Calculated properties

scheelite-type HfGeO4(001) covered by Pd(001)
functional: r2SCAN+rVV10 with HSE06 band edges
electron barrier: 2.33 eV

amorphous Zr0.6Sc0.4O1.8 on 4H-SiC
functional: r2SCAN with hybrid band edges
remark: a learned potential made the glass; this method failed a lab check: barrier for electrons
electron barrier: 0.436 eV

interfacial N occupying an Ge-or-Si site in the NiSi0.5Ge0.5(10-1)/Si0.5Ge0.5(111) contact, 1.88×10¹⁴ per cm²
functional: HSE06 hybrid DFT
remark: another sort of site lies lower; a nearly equal site gives another shift; an idealized interface; the same calculation in r2SCAN failed its lab check
electron barrier: 0.41 eV
hole barrier: 0.51 eV

GaN covered by amorphous Sc0.9Sr0.1O1.45
functional: r2SCAN with hybrid band edges
remark: a learned potential made the glass; this method failed a lab check: barrier for electrons
electron barrier: 1.735 eV

TiCu2Al on InAlAs2(001)
functional: r2SCAN with HSE06 band edges
remark: this method failed its lab check
electron barrier: 0.30 eV
hole barrier: 1.06 eV

Co2Si on top of β-Ga2O3(100)
functional: r2SCAN with HSE06 band edges
remark: this method failed its lab check
electron barrier: 0.31 eV
hole barrier: 3.87 eV

IrTe2–monolayer PdSe2 interface
functional: r2SCAN+rVV10 with HSE06 band edges
remark: this method failed a lab check: a barrier's change between two contacts, against spectra
electron barrier: 1.187 eV
hole barrier: 1.058 eV

Co(0001)–monolayer α-In2Se3 (tetrahedral In down) interface
functional: r2SCAN+rVV10 with HSE06 band edges
remark: the sheet didn't stay whole; this method failed a lab check: a barrier's change between two contacts, against spectra
electron barrier: -0.042 eV
hole barrier: 1.58 eV